We ran r²SCAN+rVV10 on the etch step (*Ge)2(*GeH)Ge(SH) + HF(g) + HF(g) → (*Ge)2GeF(SH) + *GeH2 + HF(g) (HF breaking the Ge-Ge dimer bond, with a second HF as the proton's relay) on one-SH-one-H-per-dimer Ge(100)-(2×1) with all SH on the same side of the row (starting bond lengths at the Ge site: S 2.26, Ge 2.45, Ge 2.46, Ge 2.50 Å, 1.28 nm² cell) and found that its length of the new Ge-F bond in the product is 1.78 Å and its length of the new Ge-H bond in the product is 1.52 Å.